Computed values

gas-phase ion-pair formation e⁻ + ZnMe(SH) → Zn(SH)⁻ + CH3⁺ + e⁻
functional: CCSD(T)//ωB97X-D3(BJ)
remark: not checked against measurements
thermochemical threshold at 0 K: 11.25 eV

ion-pair production in the gas phase (e + SiHF2I → SiHF2⁺ + I⁻ + e)
functional: B2GP-PLYP-D3(BJ)//ωB97X-D3(BJ)
remark: not checked against measurements
thermochemical threshold at 0 K: 8.75 eV

the gas-phase dissociative electron attachment e⁻ + BCl2(NEtMe) → BCl2⁻ + NEtMe
functional: B2GP-PLYP-D3(BJ)//ωB97X-D3(BJ)
remark: not checked against measurements
thermochemical threshold at 0 K: 4.09 eV

the gas-phase dissociative electron attachment e⁻ + WHCl4 → WHCl3⁻ + Cl
functional: r²SCAN-D4//ωB97X-D3(BJ)
remark: not checked against measurements
thermochemical threshold at 0 K: 1.36 eV

gas-phase dissociative ionization e⁻ + Ru(CO)(PMe3) → Ru(CO)⁺ + PMe3 + 2 e⁻
functional: B2GP-PLYP-D3(BJ)//ωB97X-D3(BJ)
remark: not checked against measurements; a ground state's spin is unsure
thermochemical threshold at 0 K: 9.95 eV

gas-phase dissociative electron attachment e⁻ + Ti(OMe) → Ti⁻ + OCH3
functional: ωB97M-V//ωB97X-D3(BJ)
remark: not checked against measurements; a ground state's spin is unsure
thermochemical threshold at 0 K: 3.74 eV

gas-phase dissociative ionization e⁻ + SnH2(thf) → SnH2 + THF⁺ + 2 e⁻, thf: tetrahydrofuran
functional: B2GP-PLYP-D3(BJ)//ωB97X-D3(BJ)
remark: not checked against measurements
thermochemical threshold at 0 K: 10.08 eV

gas-phase dissociative ionization e⁻ + Rh(C5Me5)(C2H4) → Rh(C5Me5)⁺ + C2H4 + 2 e⁻
functional: PBE0-D3(BJ)//ωB97X-D3(BJ)
remark: not checked against measurements
thermochemical threshold at 0 K: 7.60 eV